With r²SCAN (VASP, relaxed, force limit: 0.01, spin orbit: False), we obtain for In substituting for Si in plane 2 (site 1, 4 Si neighbors) at the a-Ti0.33Si0.67/Si interface, sample 2 a segregation energy with respect to a bulk site of -0.516 eV, a ΦBn shift of 0.0919 eV and a volume increase due to the dopant of 8.90 Å³.
Calculations on substitutional B on Si site 5 (5 Ti and 3 Si neighbors) in the film of the amorphous Ti0.50Si0.50/Si contact (sample 1) with HSE06+SOC yield a segregation energy with respect to a bulk site of -0.565 eV and a ΦBn shift of -0.035 eV.
Calculations on Ga for Si in plane 3 (site 1, with 4 Si as neighbours) at a contact of amorphous Ti0.50Si0.50 on Si, sample 26 with PET-MAD (a learned potential, unrelaxed) yield a segregation energy with respect to a bulk site of -0.515 eV.
With r²SCAN (VASP, relaxed), we obtain for Se for Si in plane 2 (site 1, with 1 Co and 4 Si as neighbours) at a contact of amorphous Co0.50Si0.50 on Si, sample 1 a segregation energy with respect to a bulk site of -1.52 eV, a ΦBn shift of -0.157 eV and a volume increase due to the dopant of -0.175 Å³.
With r²SCAN (VASP, relaxed), we obtain for S substituting for Si at site 9 (6 Ti and 2 Ge neighbors) in the film of an amorphous Ti0.50(Si,Ge)0.50 contact to Si0.5Ge0.5 (wide sample 4) a segregation energy with respect to a bulk site of -2.12 eV, a ΦBn shift of -0.0104 eV and a volume increase due to the dopant of 0.715 Å³.
Calculations on gallium replacing silicon at site 1 (surrounded by 2 Ge and 2 Si) in atomic layer 4 of sample 17 of an amorphous Ti0.50(Si,Ge)0.50 contact on Si0.5Ge0.5 with HSE06+SOC yield a segregation energy with respect to a bulk site of -0.48 eV and a ΦBn shift of 0.868 eV.
Calculations on Se for Ge in the film (site 3, with 4 Ti, 2 Ge and 1 Si as neighbours) at a contact of amorphous Ti0.50(Si,Ge)0.50 on Si0.5Ge0.5, sample 4 with PET-MAD (a learned potential, unrelaxed) yield a segregation energy with respect to a bulk site of -1.78 eV.
Calculations on sample 13 of the S-doped a-Ti0.50Si0.50/Si contact (dopant on Si site 12 of the film, coordination shell of 7 Ti) with PET-MAD (a learned potential, unrelaxed) yield a segregation energy with respect to a bulk site of -2.14 eV.
Calculations on the B-doped a-Ti0.33(Si,Ge)0.67/Si0.5Ge0.5 contact (sample 2, dopant on Ge site 3 in plane 4, with 3 Ge and 1 Si neighbors) with HSE06+SOC yield a segregation energy with respect to a bulk site of -0.042 eV and a ΦBn shift of 0.796 eV.
With r²SCAN (VASP, relaxed), we obtain for tin replacing silicon at site 1 (surrounded by 2 Ge and 2 Si) in atomic layer 3 of sample 15 of an amorphous Ti0.50(Si,Ge)0.50 contact on Si0.5Ge0.5 a segregation energy with respect to a bulk site of 0.0417 eV, a ΦBn shift of -0.0283 eV and a volume increase due to the dopant of 7.51 Å³.
Calculations on As substituting for Si in plane 3 (site 3, 4 Si neighbors) at the a-Co0.50Si0.50/Si interface, sample 2 with r²SCAN (VASP, relaxed) yield a segregation energy with respect to a bulk site of -0.714 eV, a ΦBn shift of -0.587 eV and a volume increase due to the dopant of 2.62 Å³.
Calculations on the In-doped a-Ti0.50(Si,Ge)0.50/Si0.5Ge0.5 contact (sample 9, dopant on Ge site 3 in plane 2, with 2 Ge and 2 Si neighbors) with r²SCAN (our DFT code, unrelaxed, spin orbit: False) yield a segregation energy with respect to a bulk site of -0.958 eV and a ΦBn shift of 0.385 eV.